Computed values

According to ωB97M-V/SMD//B3LYP-D4 with no outer waters, [Ge(C<sub>6</sub>H<sub>5</sub>O<sub>7</sub>)]⁻ dissolved in water (distorted trigonal pyramidal, singlet, ligand bound by 1 alcohol O and 2 carboxyl O, protonated at carboxyl O; ligand, in any protonation state: citrate) has an intrinsic atomic orbital charge on Ge of 0.91 e, an intrinsic atomic orbital charge on the citrate ligand of -1.91 e and an intrinsic atomic orbital charge on the most positive H of 0.393 e.